Simulation summary

Task: estimate the PBEsol on HSE06 geometries result for the Sc_Hf–Ta_Hf complex in HZO [No. 7] (polar orthorhombic phase, Hf and Zr in alternate (001) planes, charge -1, spin 1/2, about C1 symmetry, nucleus: Ta with 7 O at 2.04 to 2.28 Å, part of the defect and with the most spin) (remark: transition-metal guests' couplings missed their lab check; the orbital term is left out, and may be large; the isotropic part lacks core polarization).
Answer: dipolar hyperfine coupling constant of ¹⁸¹Ta (T in A∥ = a_iso + 2T) -62.5 MHz

Task: estimate the DD-PBE0 on HSE06 geometries result for a Ta_Al center in corundum (alumina) (charge +1, spin 1/2, about C1 symmetry, nucleus: Ta with 6 O at 1.91 to 2.09 Å, part of the defect and with the most spin) (remark: transition-metal guests' couplings missed their lab check; the orbital term is left out, and may be large; the isotropic part lacks core polarization).
Answer: dipolar hyperfine coupling constant of ¹⁸¹Ta (T in A∥ = a_iso + 2T) -86.7 MHz

Q: What does DD-PBE0 on HSE06 geometries give for a Ta_Hf center in ferroelectric orthorhombic hafnium oxide (charge -2, spin 1/2, about C1 symmetry, nucleus: Ta with 6 O at 2.06 to 2.37 Å, part of the defect and with the most spin) (remark: transition-metal guests' couplings missed their lab check; this charge is never the stable one; the electron may be partly the host's own; the orbital term is left out, and may be large; the isotropic part lacks core polarization)?
A: The dipolar hyperfine coupling constant of ¹⁸¹Ta (T in A∥ = a_iso + 2T) is 47.2 MHz.

Q: What does HSE06 give for a Ta_i center in 4H-silicon carbide [No. 186] (4H polytype, charge +2, spin 1/2, about Cs symmetry, nucleus: Ta with 6 C at 2.03 to 2.50 Å and 5 Si at 2.26 to 2.51 Å, part of the defect and with the most spin) (remark: transition-metal guests' couplings missed their lab check; the orbital term is left out, and may be large; the isotropic part lacks core polarization; in a test radical the isotropic part was over 25% off the all-electron value)?
A: The dipolar hyperfine coupling constant of ¹⁸¹Ta (T in A∥ = a_iso + 2T) is -33.9 MHz.